{"compound": "cubic cobalt diselenide", "method": "r2SCAN", "1D u_rms(Co) at 298 K [Å]": 0.070, "1D u_rms(Se) at 298 K [Å]": 0.070}
{"compound": "rhombohedral Be1 S4 Zn3", "space_group": "R3m", "method": "r2SCAN", "1D u_rms(Zn) at 0 K [Å]": 0.046, "1D u_rms(Be) at 0 K [Å]": 0.072, "1D u_rms(S) at 0 K [Å]": 0.048}
{"compound": "tetragonal Ir1 O4 Ta1", "space_group": "I4_1md", "system": "negative charge carriers (e⁻)", "method": "HSE06 + SOC", "maximum PF/τ at 300 K [×10¹⁰ W/(m K² s)]": 12, "maximum PF/τ at 600 K [×10¹⁰ W/(m K² s)]": 32, "maximum PF/τ at 900 K [×10¹⁰ W/(m K² s)]": 46}
{"compound": "rhombohedral Cu3 S3 Te1 V1", "space_group": "R3m", "method": "r2SCAN", "E_f [eV atom⁻¹]": -0.62}
{"compound": "orthorhombic Sb2 Sr1 Zn1", "space_group": "Pnma", "method": "r²SCAN + SOC", "remark": "The undoped crystal's own electrons and holes change the coefficient by 10 μV/K or more up to 10²⁰ per cm³ at 300 K, up to 10²⁰ at 600 K and up to 10²¹ at 900 K, and the second set's often at heavier doping and lower temperature too. Those values, of which some even have their sign reversed, hang on the overlap, and on giving electrons and holes the same relaxation time. r2SCAN can close a real gap. HSE06 gives these bands no gap", "intrinsic carrier concentration at 300 K [cm^-3]": 3.8e+19, "intrinsic carrier concentration at 600 K [cm^-3]": 7.8e+19, "intrinsic carrier concentration at 900 K [cm^-3]": 1.4e+20}
{"compound": "orthorhombic lead sulfide", "space_group": "Cmcm", "system": "inner-shell 2p3/2 electrons of S atoms", "method": "HSE06", "core-level binding energy referenced to the VBM [eV]": 159.88}
{"compound": "arsenopyrite-type RuSbS", "system": "holes", "method": "r²SCAN + SOC", "remark": "The undoped crystal's own electrons and holes change the coefficient by 10 μV/K or more up to 10¹⁹ per cm³ at 900 K, and the second set's often at heavier doping and lower temperature too. Those values hang on the gap, and on giving electrons and holes the same relaxation time. r2SCAN usually makes a gap too narrow. HSE06 gives these bands a gap of 1.49 eV", "thermopower S with 1e+18 carriers/cm³ at 600 K [μV K⁻¹]": 757, "thermopower S with 1e+19 carriers/cm³ at 600 K [μV K⁻¹]": 559, "thermopower S with 1e+20 carriers/cm³ at 600 K [μV K⁻¹]": 363, "thermopower S with 1e+21 carriers/cm³ at 600 K [μV K⁻¹]": 177}
{"compound": "beta-cadmium oxalate", "system": "holes", "method": "r²SCAN + SOC", "thermopower S with 1e+18 carriers/cm³ at 600 K [μV K⁻¹]": 791, "thermopower S with 1e+19 carriers/cm³ at 600 K [μV K⁻¹]": 592, "thermopower S with 1e+20 carriers/cm³ at 600 K [μV K⁻¹]": 394, "thermopower S with 1e+21 carriers/cm³ at 600 K [μV K⁻¹]": 197}
{"compound": "monoclinic Fe1 Nb1 Te3", "space_group": "P2_1/m", "system": "evaluated at temperature T = 300 K", "method": "r²SCAN+rVV10", "lattice component of thermal conductivity (κ_l) [W/(m K)]": 4.3, "κ_lat without phonon-isotope scattering [W/(m K)]": 4.4, "lattice thermal conductivity at a crystallite size of 100 nm [W/(m K)]": 2.8, "phononic thermal diffusivity [mm²/s]": 2.9, "isochoric volumetric heat capacity [MJ/(m³ K)]": 1.48, "anharmonic linewidth/frequency (heat-capacity-weighted, %)": 1.2}
{"compound": "tetragonal PZT 25/75", "space_group": "I4mm", "method": "r2SCAN", "maximum Pockels coefficient r_max [pm/V]": 24.9, "(n³r)_max [pm/V]": 354, "max. EO figure of merit n³r/ε_r (ε_r parallel to the field) [pm/V]": 6.91}
{"compound": "α-PbO2-type manganese(II) fluoride", "system": "evaluated at temperature T = 300 K", "method": "r²SCAN+U", "phonon frequency at which cumulative κ_lat reaches 50% of the total [1/cm]": 65, "phonon frequency at which cumulative κ_lat reaches 90% of the total [1/cm]": 215}
{"compound": "Mn3Al2Si3", "space_group": "P-1", "method": "r2SCAN", "1D u_rms(Mn) at 0 K [Å]": 0.038, "1D u_rms(Al) at 0 K [Å]": 0.054, "1D u_rms(Si) at 0 K [Å]": 0.049}